DFT results

tetragonal hafnium(IV) silicate (space group I4₁/amd, no. 141), Si-site P neighboring Si-site B, charge 0, atom: P with 4 O at 1.54 Å, part of the defect by r2SCAN ΔSCF (remark: such values missed their lab check, which had only other elements) → P 2p binding energy minus that of phosphorus substituting for silicon in charge state +1 -0.27 eV, initial-state component of the P 2p XPS chemical shift, referenced to phosphorus substituting for silicon in the +1 charge state -0.27 eV, final-state contribution to the P 2p core-level shift relative to P on the Si site in charge state +1 0.00 eV
zinc-blende indium monophosphide (space group F-43m, no. 216), In vacancy neighboring P-site Se, charge -2, atom: P with 3 In at 2.52 to 2.53 Å, 2.2 Å from the defect by r2SCAN ΔSCF (remark: such values missed their lab check, which had only other elements; one k-point can split like atoms by about 0.3 eV) → P 2p binding energy shift with respect to the pristine bulk -1.03 eV, P 2p initial-state CLS vs. defect-free bulk -0.99 eV, final-state contribution to the P 2p core-level shift relative to the perfect crystal -0.04 eV